Calculated properties

[transition-state theory on optB88-vdW//r2SCAN+rVV10 (no better than guessing on published processes)] clean W(110) vs. a-Si3N4, σ(NH2) = 4.3 nm⁻², σ(NH) = 4.3 nm⁻², initial uptake of (cyclopentadienyl)trimethoxohafnium after the inhibitor (dimethylamino)trimethylsilane (100 Pa; a layer with a one-molecule gap in each cell wherever it stays), 10 Pa precursor partial pressure (remark: r2SCAN+rVV10 missed its lab check on sticking probabilities; first steps on ideal surfaces, not a film's selectivity; one patch of a glass that a learned potential made; the slab has a lower form; this approach missed its lab check on selectivity; uptake on W(110) may be too high): log10 of the uptake rate ratio of W(110) to Si3N4 at 150 °C = 3.2, log10 of the uptake rate ratio of W(110) to Si3N4 at 250 °C = 3.8, log10 of the uptake rate ratio of W(110) to Si3N4 at 350 °C = 4.5